Calculations on Mg3In (P63/mmc) with SCAN+rVV10 yield a DOS within ~0.4 eV of E_F of 0.399 states/eV per atom.
Calculations on cobalt substituting for gold (6-fold site) in ordered AuBr0.5I0.5 (Cmme) (1 out of 16) with r²SCAN+rVV10 yield a substitution energy E_sub of 0.6 eV.
With r²SCAN+rVV10, we obtain for Pb substituting for Sn in Mg2SnGeN4 (Pmn21) (1 in 4) a calculated maximum bandgap in the neighbourhood of the Fermi energy of 1.622 eV and a calculated ε(lowest unoccupied) − ε(highest occupied) of 1.622 eV.
With DFT-PBEsol, we obtain for Fe substituting for Zn in ZnN6 (C2) (1 in 4) a calculated maximum bandgap in the neighbourhood of the Fermi energy of 1.145 eV and a calculated ε(lowest unoccupied) − ε(highest occupied) of 0.193 eV.
Calculations on In2SbBi (P-4m2) with BEEF-vdW yield a calculated ε(lowest unoccupied) − ε(highest occupied) of 0.000 eV.
Calculations on a neutral missing potassium atom in KC2N2I (C2/m) (calculated in a cell of 24 atoms) with TASK yield a total spin moment per cell of 1 μB and a max. atomic spin moment m_s of 0.177 μB.
With LC-ωPBE, we obtain for MgZn2S2Te (P3m1) a calculated maximum bandgap in the neighbourhood of the Fermi energy of 6.275 eV and a calculated ε(lowest unoccupied) − ε(highest occupied) of 6.275 eV.
Calculations on Y3Ru4Sb (C2/m) with DFT-PBEsol yield a DOS within ~0.4 eV of E_F of 0.592 states/eV per atom.